Computed values

H at the symmetric tilt GB in hcp Ru with boundary plane (10-13) and tilt axis [1-210] (interstitial site, solute coverage 2.25 atoms/nm²) was studied in PBEsol + Landauer transport (remark: the same calculation in r2SCAN missed its lab check on pure metals' clean boundaries; may not be converged), where its solute contribution to the specific grain boundary resistance equals 0.012 fΩ m², its RA equals 0.332 fΩ m², its average electron reflection coefficient equals 36.7 % and its G/A (Landauer) equals 1.106 ×10¹⁵ S/m².
the aluminum impurity in the Σ = 5 (001) twist grain boundary of bcc molybdenum (substitutional at Mo site, 1.01 solute atoms/nm²) was studied in PBEsol + Landauer transport (remark: the same calculation in r2SCAN missed its lab check on pure metals' clean boundaries; may not be converged), where its solute contribution to the specific grain boundary resistance equals 0.020 fΩ m², its RA equals 1.09 fΩ m², its average electron reflection coefficient equals 58.1 % and its G/A (Landauer) equals 0.5328 ×10¹⁵ S/m².